Formula, Symmetry, Case, Functional, Remark, ¹⁷O hyperfine coupling (A_xx + A_yy + A_zz)/3 [MHz], ¹⁷O axial hyperfine parameter b with A∥ = a + 2b [MHz]
alpha-quartz silica, -, "Ge_{Si}–F_{i} center, charge 0, spin 1/2, about C1 symmetry, nucleus: O with 1 Si at 1.67 Å and 1 Ge at 1.97 Å, with the most spin", r²SCAN on HSE06 geometries, "HSE06, which gave the structure, may spread the hole too far; in a test radical the isotropic part was over 25% off the all-electron value", -91.2, -112
monoclinic HfO2, P21/c, "Mn on Hf's site, charge +1, spin 2, about C1 symmetry, nucleus: O with 3 Hf at 2.14 to 2.19 Å, 2.87 Å from the atom with the most spin", r²SCAN on HSE06 geometries, the ground state is unsure; in a test radical the isotropic part was over 25% off the all-electron value, -21.7, -26.3